DFT results

Formula	Space group	Case	Functional	Surface energy σ [J/m^2]
Cd2Nb2O7	I-42d	(110) surface	DFT-r2SCAN	1.39
tetragonal CuTl2Pb2	P4bm	(102)-oriented surface	DFT-r2SCAN	0.39
orthorhombic Cs2GeCl4	P2_12_12	(010)-oriented surface	r2SCAN+rVV10	0.16
V7FeB8	Pmm2	(101) surface	DFT-r2SCAN	3.88
cubic VFeBi	F-43m	(110)-oriented surface	DFT-r2SCAN	1.01
monoclinic ZnTiO3	C2/m	(010)-oriented surface	DFT-r2SCAN	0.92
orthorhombic Cs3RbPtTe	Pmn2_1	(120)-oriented surface	r2SCAN+rVV10	0.32
TaSiS	P4/nmm	(001) surface	DFT-r2SCAN	0.06